First-principles data

monoclinic HfO2 in P21/c, F on O's site next to In on Hf's site, on the O site with 3 Hf neighbours at a mean 2.08 Å, net spin 1 μB at charge -1 and 0 μB at charge -2 by DD-r²SCAN (remark: one charge is never the lowest (negative U); it has rearranged away from the named sites; one vibration describes it poorly; from an extrapolated curve; such values missed their lab check) -> Huang–Rhys factor on the q = -2 potential energy surface, starting from the q = -1 structure 62
monoclinic ZrO₂ in P2₁/c, No. 14, N replacing O (N_O), 3-fold Zr-coordinated O site, mean distance 2.09 Å, total magnetic moment 0 μB for q = +3 and 1 μB for q = +2, metastable configuration for q = +2 by HISS (remark: one charge is never the lowest (negative U); the spin is unsure; a lower electronic state was found; one vibration describes it poorly; from an extrapolated curve; such values missed their lab check) -> Huang–Rhys factor on the q = +2 potential energy surface, starting from the q = +3 structure 130
sapphire (Al₂O₃), N interstitial (Nᵢ), spin magnetic moments of 2 and 1 μB in charge states +1 and 0, respectively by HISS (remark: the same atoms are lower as another defect; one vibration describes it poorly; such values missed their lab check) -> Huang–Rhys factor on the q = +1 potential energy surface, starting from the q = 0 structure 24, effective phonon frequency ħΩ for charge state +1 in the +1/0 configuration coordinate diagram 63 meV, Huang–Rhys factor on the q = 0 potential energy surface, starting from the q = +1 structure 30, effective phonon frequency ħΩ for charge state 0 in the +1/0 configuration coordinate diagram 74 meV, PL FWHM (0 K, hole capture, initial charge 0) 0.65 eV
alpha-quartz SiO2 in P3221, P on Si's site next to interstitial H, net spin 1 μB at charge +1 and 0 μB at charge 0, in a metastable form at charge 0 by HISS (remark: it has rearranged away from the named sites; one charge is never the lowest (negative U); one vibration describes it poorly; such values missed their lab check) -> Huang–Rhys factor on the q = +1 potential energy surface, starting from the q = 0 structure 24, effective phonon frequency ħΩ for charge state +1 in the +1/0 configuration coordinate diagram 75 meV, Huang–Rhys factor on the q = 0 potential energy surface, starting from the q = +1 structure 26, effective phonon frequency ħΩ for charge state 0 in the +1/0 configuration coordinate diagram 79 meV, full width at half maximum of the emission band at 0 K for electron capture at charge +1 0.65 eV, PL FWHM (0 K, hole capture, initial charge 0) 0.61 eV